DFT results

At the PET-OMAD-S (machine-learned potential) level, cubic perovskite CaCsF3 shows an atomic volume of 18.1 Å3/atom.